Computed values

We ran HSE06 on r2SCAN geometries on SnO$_2$ (P42/mnm) with a substitutional bismuth concentration of 1.1×10²¹ cm⁻³ (4.17% of the tin positions) (periodically repeated neutral dopants, lattice constants fixed at the undoped r2SCAN values, no SOC) (remark: not checked against measurements) and found that its computed forbidden energy gap of the dopant-free host is 2.828 eV and its computed lowest unoccupied minus highest occupied band energy in the doped supercell over the k-point set is 0.400 eV.

We ran r2SCAN on the F interstitial (F$_\text{i}$) in low quartz (SiO$_2$) (charge state +1) (remark: such values missed their lab check; metastable, as the same atoms form a lower defect; a lower, rearranged state exists) and found that its initial-state chemical shift of the oxygen 1s binding energy for one atom 1.5 Å from the centre of the defect, referenced to the perfect lattice is 5.61 eV, its initial-state chemical shift of the oxygen 1s binding energy for one atom 2.4 Å from the centre of the defect, referenced to the perfect lattice is 0.92 eV, its O 1s binding energy shift from the defect-free crystal in the initial-state approximation, for one atom 2.6 Å from the defect centre (lower value of 2 site types at this distance) is 0.66 eV, its initial-state O 1s core-level binding energy shift relative to the pristine crystal for an atom 2.6 Å from the defect center (higher value of 2 inequivalent site types at that distance) is 1.39 eV, its mean initial-state O 1s binding energy shift of 2 atoms at 2.8 Å from the defect centre, relative to the pristine crystal is 0.72 eV and its mean initial-state O 1s binding energy shift of 2 atoms at 2.9 Å from the defect centre, relative to the pristine crystal is 1.42 eV.